Calculated properties

formula  space group  case  theory  remark  result  expt.
ZnF2(110) with a single extra ZnF2 formula unit  -  reaction Zn(acac)* + F* + Sn(acac)2(g) → Zn(acac)2* + SnF(acac)(g) at the added Zn atom (originally bonded to 5 F), 1.65 nm^2 surface supercell  r2SCAN+rVV10  not checked against measurements  reaction energy of the ligand's uptake -0.74 eV  -
w-Al0.75Sc0.25N:Y with Y at 4.17% of cation sites  -  fully relaxed, one Al34Sc12Y2N48 SQS, uniform switching through the layered hexagonal (P6_3/mmc) structure  DFT (r2SCAN)  not checked against measurements  switching barrier 140.7 meV per formula unit; energy of the reversed state relative to the start, with the dopants left in place 7.3 meV per formula unit  -
monoclinic ZrO2  P21/c  rhodium-on-zirconium substitution (Rh_Zr), μ_tot(q = -4) = 1 μB, μ_tot(q = -5) = 0 μB, q = -4 in a metastable atomic configuration  hybrid DFT (HSE06)  one charge is never the lowest (negative U); it has rearranged away from the named sites; the host also self-traps holes; such energies were too low in their lab check  vertical emission energy if radiative (hole capture at charge -5) 3.43 eV  -
acetylacetone (enol) adsorbed on hydroxylated monoclinic HfO2(001), with 7.6 bridging OH per nm²  -  adsorbed as the whole molecule, 0.95 per square nanometre  r2SCAN+rVV10  at best metastable, as a reacted form is lower in r2SCAN+rVV10  net Bader charge on the adsorbate -0.02 e; vacuum level shift on adsorption -0.94 eV  -
hydrolytic Hf–N bond cleavage with H3O⁺ in acidic aqueous solution (oxidised hafnium nitride surface modelled as a Hf(OH)3-NH2 cluster)  -  with 3 extra water molecules treated explicitly, 1 mol L⁻¹ etchant, via hydrolysis  ωB97M-V/C-PCM//B3LYP-D4  this method missed its lab check; the change with temperature is unreliable; the metal has fewer neighbors than in many solids, so may react far more easily than its film; the metal may hold too few waters; ωB97M-V's barriers on metals are below measured ones  log10 of the Eyring rate per bond in s⁻¹ (80 °C, 1 mol/L of etchant) 2.6; log10 of the Eyring rate per bond in s⁻¹ (160 °C, 1 mol/L of etchant) 4.5  -
Si-I  -  substitutional nickel (Ni_Si), total magnetic moment 1 μB for q = -1 and 2 μB for q = -2  hybrid DFT (HSE06)  the spin is unsure  transition level above valence band (-1/-2) 1.01 eV; transition level below conduction band (-1/-2) 0.13 eV  Si (Fd-3m): defect level above the valence band = 0.7 eV (for Ni, double acceptor, second ionization), defect level below the conduction band = 0.08 eV (for Ni, double acceptor, substitutional Ni, activation energy, DLTS)
gas-phase dissociative electron attachment e⁻ + triaz → (CH3)2CHNNNC(CH3)2⁻ + H  -  parent molecule: the neutral radical of the 1,3-diisopropyltriazenido ligand  r2SCAN-D4//ωB97X-D3(BJ)  not checked against measurements  thermochemical threshold energy at 0 K 1.39 eV  -
gas-phase reaction SbH2(NHtBu) → SbH2(NH2) + Me2C=CH2  -  -  CCSD(T)//PBE0-D3(BJ)  not checked against measurements  activation enthalpy at 298 K (one step) 274.2 kJ/mol  -